Simulation summary

formula & symmetry & system & functional & remark & substitution energy E$_{sub}$ [eV] \\
\hline
ordered Sn$_{0.25}$Si$_{0.25}$Ge$_{0.5}$ & P3m1, No. 156 & Ga$_{\mathrm{Sn}}$, 1 out of 9 & GGA-PBEsol & - & -0.1 \\
ordered Hg$_{0.4}$Zn$_{0.6}$S & Cm, No. 8 & As$_{\mathrm{S}}$ (site 2 of 5), 1 out of 15 & r²SCAN+D4 & doubtful: it includes the strain energy of another functional's geometry & 2.6 \\
Laves phase Bi$_2$Cs & Fd-3m, No. 227 & Sb$_{\mathrm{Bi}}$, 1 out of 16 & GGA-PBE & - & 0.1 \\
Hf2ZrTiN4 & Pmmm & Cl substituting for N (next to 4 Hf and 2 Ti), 1 in 16 & PW91 & doubtful: it includes the strain energy of another functional's geometry & 4.7 \\
Si$_2$CGe & P3m1, No. 156 & B$_{\mathrm{C}}$ (site 1 of 2), 1 out of 8 & GGA-PBEsol & - & -0.9 \\
Ge$_2$Si & Pm, No. 6 & Ga$_{\mathrm{Si}}$ (site 2 of 4), 1 out of 8 & PET-MAD-S 1.6 (machine-learned potential) & - & -0.1 \\
Co$_3$NiSi$_8$ (cobalt nickel silicide) & Pm-3m, No. 221 & Ga$_{\mathrm{Si}}$, 1 out of 16 & PET-OMAD-S (machine-learned potential) & - & 0.6 \\
ordered Si$_{0.5}$Ge$_{0.25}$Sn$_{0.25}$ & R3m, No. 160 & B$_{\mathrm{Si}}$ (next to 1 Ge and 3 Sn), 1 out of 14 & r²SCAN+SOC & doubtful: it includes the strain energy of another functional's geometry & 0.7 \\
LuRu$_2$Si$_2$ (lutetium ruthenium silicide) & I4/mmm, No. 139 & Ge$_{\mathrm{Si}}$, 1 out of 10 & GGA-PBE & - & 0.7 \\
InGaAl2Sb4 & P1 & Sn substituting for Al (site 2 of 2), 1 in 8 & GGA-PBE & doubtful & 0.6 \\
ordered GaTe$_{0.25}$Se$_{0.75}$ & P3m1, No. 156 & S$_{\mathrm{Se}}$ (site 2 of 3), 1 out of 12 & DFT-LDA & doubtful: it includes the strain energy of another functional's geometry & -0.3 \\
ordered MoSSe$_{0.5}$Te$_{0.5}$ & P3m1, No. 156 & Sb$_{\mathrm{Mo}}$ (site 4 of 4), 1 out of 12 & r²SCAN+rVV10 & - & 4.2 \\
intermetallic AuCuSn$_2$ & R3, No. 146 & Zn$_{\mathrm{Au}}$ (site 1 of 3), 1 out of 6 & GGA-PBEsol & - & 0.4 \\
rock-salt TiN & Fm-3m, No. 225 & S$_{\mathrm{N}}$, 1 out of 16 & PW91 & doubtful: it includes the strain energy of another functional's geometry & 2.8 \\
beta-GaS & - & Se$_{\mathrm{S}}$, 1 out of 16 & r²SCAN & doubtful: it includes the strain energy of another functional's geometry & 0.2 \\
SnGeSeTe & R3m & S substituting for Te, 1 in 7 & GGA-PBEsol & doubtful & -0.2 \\
TiTa$_3$Al$_2$C$_2$ (titanium tantalum aluminum carbide) & P3m1, No. 156 & Ge$_{\mathrm{C}}$ (next to 6 Ta), 1 out of 8 & GGA-PBEsol & - & 5.2 \\
FePb$_2$TaO$_6$ (iron lead tantalum oxide) & Fm-3m, No. 225 & Zr$_{\mathrm{Fe}}$, 1 out of 4 & WC & doubtful: it includes the strain energy of another functional's geometry & -6.3 \\
Si & P-1, No. 2 & As$_{\mathrm{Si}}$ (site 4 of 4), 1 out of 32 & SevenNet-0 (machine-learned potential) & - & -0.1 \\
Re3N & Amm2 & Sn substituting for Re (12-fold site), under +3% of biaxial strain in the (11-20) plane, 1 in 24 & PET-OMat-S (machine-learned potential) & - & 2.7 \\
BaSrZr2O6 & I-42m & Ta substituting for Zr, 1 in 8 & r²SCAN & - & 2.5 \\
ordered Si$_{0.5}$Ge$_{0.5}$ & I-4m2, No. 119 & B$_{\mathrm{Si}}$ (next to 2 Ge and 2 Si), 1 out of 15 & PET-OMat-S (machine-learned potential) & - & 0.6 \\
GeSi3 & P3m1 & Mg substituting for Si (next to 1 Ge and 3 Si), 1 in 27 & MACE-MPA-0 (machine-learned potential) & - & 1.2 \\
TaMo3S8 & P-6m2 & Re substituting for Mo (site 1 of 2), 1 in 9 & MACE-MPA-0 (machine-learned potential) & doubtful: it includes the strain energy of another functional's geometry & 1.5 \\
PdNiSi & Cm & Cu substituting for Si (next to 4 Ni and 5 Pd), 1 in 9 & r²SCAN & doubtful: it includes the strain energy of another functional's geometry & 2.3 \\
GaB$_5$As$_6$ & Cm, No. 8 & Si$_{\mathrm{As}}$ (site 5 of 6), 1 out of 18 & DFT-LDA & doubtful: it includes the strain energy of another functional's geometry & 0.1 \\
ReMoS$_3$Te & P3m1, No. 156 & Bi$_{\mathrm{Te}}$, 1 out of 4 & PET-MAD-S 1.6 (machine-learned potential) & doubtful: it includes the strain energy of another functional's geometry & -0.1 \\
CoNi$_2$Si$_6$ (cobalt nickel silicide) & Immm, No. 71 & As$_{\mathrm{Si}}$ (next to 2 Co and 2 Ni), 1 out of 24 & AM05 & doubtful: it includes the strain energy of another functional's geometry & 1.2 \\
InAl4As4Sb & Imm2 & Ga substituting for Al (site 2 of 4), 1 in 12 & GGA-PBEsol & doubtful: it includes the strain energy of another functional's geometry & 0.2 \\
Si$_4$GeC$_3$ & P-43m, No. 215 & N$_{\mathrm{Ge}}$, 1 out of 4 & GGA-PBE & doubtful: it includes the strain energy of another functional's geometry & -4.6 \\
ordered W$_{0.25}$Mo$_{0.75}$S$_{1.75}$Te$_{0.25}$ & P3m1, No. 156 & Sc$_{\mathrm{Mo}}$ (site 3 of 3), 1 out of 9 & PBE+D3(BJ) & - & -0.1 \\
Nb$_2$BiSbS$_4$ & P-3m1, No. 164 & P$_{\mathrm{S}}$ (site 2 of 2), 1 out of 16 & GGA-PBEsol & doubtful: it includes the strain energy of another functional's geometry & 1.3 \\